We ran ωB97X-D3(BJ) on an intermediate of the gas-phase silylation Ta(N(CH3)2)5 + SiH2Cl2 → Ta(N(CH3)2)4(SiHCl2) + HN(CH3)2 (singlet, whose only reacting bonds are the old Ta-N and the new H-N) and found that its H–N separation for the bond created by the reaction is 1.03 Å and its Mayer bond index of the H-N bond that the reaction creates is 0.88.

We ran ωB97X-D3(BJ) on the product complex of the gas-phase silylation Co(Me-amd)2 + SiH4 → Co(Me-amd)(SiH3) + HMe-amd (quartet; HMe-amd: N,N'-dimethylacetamidine, Me-amd: N,N'-dimethylacetamidinate) and found that its H–N separation for the bond created by the reaction is 1.01 Å and its Mayer bond index of the H-N bond that the reaction creates is 0.91.